Crystal & Symmetry & Functional & Calculated largest energy gap near the Fermi level [eV] & Calculated E$_{gap}$ (HOMO-LUMO) [eV] \\
\hline
rhombohedral barium bismuthate & R3 & DFT-HSE06 & 2.626 & 2.626 \\